DFT results

r²SCAN with semicore states run on low-density non-crystalline InGaZnO₄ (mass density 5.24 g/cm³), Ga atom (bonded to 4 O at 1.80 to 1.90 Å) (the higher in coupling of 2 such), no defects, quench #5 (remark: such values missed their lab check; a learned potential made the glass; the sign means little, as η is near 1) finished: NQCC C_Q for Ga-71 = 13.5 MHz